Simulation summary

Calculations on an O atom (neighbours Ga at 1.88 Å (which has 5 O), Ga at 2.02 Å (6 O), In at 2.17 Å (6 O), In at 2.33 Å (6 O); 2.68 Å from the defect) at an O vacancy (charge +2; the missing O was bonded to 1 In and 2 Ga; nearest metals Ga at 2.1 Å, In at 2.1 Å, Ga at 2.2 Å, Ga at 2.6 Å and Ga at 3.4 Å) in amorphous In-Ga mixed oxide with a molar In-to-Ga ratio of 1:2 with DFT (r2SCAN) (remark: such values missed their lab check; a learned potential made the glass; includes a lasting rearrangement of the glass) yield a ¹⁷O quadrupole coupling C_Q (eQV_zz/h) of 0.58 MHz and an asymmetry parameter η of the electric field gradient tensor of 0.03. Calculations on monoclinic (P21/c) ZrO2 with Y on 12.5% of the cation sites and Nb on 12.5% of the cation sites (stress-free, one quasi-random Zr24Y4Nb4O64 cell) with DFT (PBEsol) (remark: not checked against measurements) yield a relative energy with respect to the ferroelectric Pca2_1 phase of -35.2 meV per formula unit. With r²SCAN+rVV10, we obtain for AlN in the flat-layer P6_3/mmc-type hexagonal structure (planarity imposed), 83.3% of cation sites occupied by Ga (stress-free, Ga40Al8N48 SQS supercell, one configuration) (remark: not checked against measurements) a total energy relative to the wurtzite structure of 463.3 meV per formula unit. Calculations on the reaction O-H* + SnCl4 → O-SnCl3* + HCl on amorphous SiO2 with 4.1×10¹⁴ OH/cm² (1.45 nm² supercell, gas pressure 10 Pa) with transition-state theory on optB88-vdW//r²SCAN+rVV10 (remark: r2SCAN+rVV10 missed its lab check on sticking probabilities; a lower path may exist; one patch of a glass that a learned potential made; the slab has a lower form) yield a log10 of the net rate per site in s⁻¹ at 150 °C, ignoring competing reactions of 0.0, a log10 of the net rate per site in s⁻¹ at 250 °C, ignoring competing reactions of -0.1, a log10 of the net rate per site in s⁻¹ at 350 °C, ignoring competing reactions of -0.1 and a log10 of the net rate per site in s⁻¹ at 450 °C, ignoring competing reactions of -0.2. Calculations on a Si atom (bonded to 1 H at 1.60 Å and 3 Si at 2.33 to 2.34 Å; bonded to the added H; 8.1 Å into the Si from the interface) at interstitial H (charge +1; 7.3 Å into the Si from the interface) in a stack of SiO2 on Si(001) (model 2) with HSE06 ΔSCF (remark: atoms' shifts narrowly missed their lab check; one small model of the interface; the frozen core made Si's shifts 12% too large in test molecules) yield a Si 2p BE shift vs. the same atom without the defect of 1.15 eV. With RPBE//rev-vdW-DF2, we obtain for the loss of one H atom from adsorbed CH3N to the Ru(10-15) surface, leaving CH2N* and H* (remark: not checked against measurements) a reaction energy for separately adsorbed reactants and products of 0.13 eV. Calculations on an O atom (bonded to 2 In and 1 Ga; to 3 In without the defect; 2.73 Å from the defect) at an O vacancy holding one H (charge -1; as H on metal; the missing O was bonded to 3 In; nearest metals In at 1.5 Å, In at 2.2 Å, Ga at 2.5 Å, In at 2.7 Å and In at 3.5 Å) in amorphous In-Ga-Zn-O (In:Ga:Zn = 3:1:2) with DFT (r2SCAN) (remark: such values missed their lab check; a learned potential made the glass; it may ionize in a larger cell; metals trap two of the electrons, and in HSE06 such forms are almost never as stable as charge +1; includes a lasting rearrangement of the glass) yield a ¹⁷O quadrupole coupling C_Q (eQV_zz/h) of 4.27 MHz and an asymmetry parameter η of the electric field gradient tensor of 0.69. With hybrid DFT (HSE06), we obtain for oxygen vacancy in amorphous In–Ga–Zn–O (In:Ga:Zn = 1:3:6) (mean over sites, Fermi level at the conduction band minimum, against ½O2) (remark: a learned potential made the glass; not checked against measurements) a formation energy of the defect in the +2 charge state of 3.88 eV. Calculations on crystalline InGaZnO4 (R3m) containing 7.7×10²⁰ cm⁻³ of substitutional Sb on 6.25% of the Ga positions (periodically doped crystal, Ga and Zn segregated by layer, neutral dopants, cell held at the pristine r2SCAN size and shape, no spin-orbit interaction) with DFT (r2SCAN) (remark: not checked against measurements) yield a CB group velocity divided by that of the pristine host, corrected for supercell folding and taken at the level one electron per impurity atom would reach of 0.90, an unfolded conduction band (CB) weight at the Fermi level for an electron density equal to the dopant density of 76 %, a Sb character of the conduction band at the Fermi level corresponding to one electron per dopant of 4.0 % and a projected weight of the undoped conduction band on the atom to be replaced, at the level one electron per dopant would reach of 1.0 %. With ωB97M-V//ωB97X-D3(BJ), we obtain for the formation of CF2ICFI⁺ by gas-phase elimination of atomic F from the rearranged molecular ion CF2ICF2I⁺ (parent molecule: tetrafluoro-1,2-diiodoethane) (remark: not checked against measurements) a dissociation energy at 0 K of 3.41 eV. With HSE06 on r²SCAN geometries, we obtain for a Zn atom (bonded to 4 O at 1.90 to 2.13 Å) in amorphous In-Ga-Zn-O (In:Ga:Zn = 1:1:2) (defect-free quenched configuration #5) (remark: such values missed their lab check; a learned potential made the glass; the sign means little, as η is near 1) a ⁶⁷Zn quadrupolar coupling constant C_Q of 27.6 MHz. With LAK on r²SCAN geometries, we obtain for an O atom (bonded to 2 In and 1 Zn at 1.88 to 2.12 Å) in amorphous In-Ga-Zn-O (In:Ga:Zn = 2:1:1) (defect-free quenched configuration #4) (remark: such values missed their lab check; a learned potential made the glass) a ¹⁷O quadrupole coupling C_Q (eQV_zz/h) of 3.66 MHz. Calculations on the reaction O-H* + Ru(tmm)(CO)3 → O-Ru(CO)3(tmm·H)* (Ru(tmm)(CO)3 = tricarbonyl(trimethylenemethane)ruthenium) at a full inhibitor layer of butanethiol (bound by BuSH + OH* → C4H9S* + H2O; 5.6 per nm²), less one molecule per cell, on Cu2O(100) with 5.6 bridging OH/nm² (model of native copper oxide) (1.43 nm² supercell, gas pressure 10 Pa) with transition-state theory on rev-vdW-DF2//r²SCAN+rVV10 (remark: not checked against measurements; from a constrained structure, not a true saddle; the final products' energy is unknown; with estimated vibrations) yield a log10 of the net rate per site in s⁻¹ at 150 °C, ignoring competing reactions of -51.7, a log10 of the net rate per site in s⁻¹ at 250 °C, ignoring competing reactions of -42.0 and a log10 of the net rate per site in s⁻¹ at 350 °C, ignoring competing reactions of -35.4. Calculations on polar orthorhombic (Pca21) Hf0.5Zr0.5O2 with Er on 6.25% of the cation sites and compensating vacancies on 1.56% of the O sites (stress-free, one quasi-random Hf15Zr15Er2O63 cell, uniform polarization reversal with oxygen crossing the cation planes, through Pbcm) with DFT (r2SCAN) (remark: not checked against measurements) yield a barrier height for polarization switching of 159.0 meV per formula unit, a relative energy of the reversed state (initial state = 0, dopants not redistributed) of 3.5 meV per formula unit and a P_s along c (ΔP/2) of 67.6 μC/cm². Calculations on Mo_i in AlN (aluminum nitride) (optimal growth conditions for doping, Mo at 0 eV on a chemical-potential scale where the pure element is 0) with r²SCAN with HSE06 band edges (remark: a lower state may be missing; not checked against measurements) yield a formation energy (charge +1, Fermi level at VBM) of 6.32 eV and a formation energy (charge 0, Fermi level at VBM) of 10.04 eV. Calculations on an O atom (in OH; bonded to H, and to Si of the surface; donating an H bond to O) of reacted O3 (split into OH (with H from the slab, on Si) and HO2 (with H from the slab, on Si)) on 4H-SiC(0001), with one H on each top Si atom (coverage 1.02 per nm²) with r²SCAN ΔSCF on r²SCAN+rVV10 geometries (remark: not checked against measurements; other products may be lower) yield an O 1s core-level shift (CLS) from O bonded to O in the free O3 molecule of -4.80 eV, an initial-state term of ΔE_B(O 1s) relative to O bonded to O in gaseous O3 of -3.01 eV and a final-state relaxation contribution to the O 1s chemical shift referenced to O bonded to O in the free O3 molecule of -1.79 eV.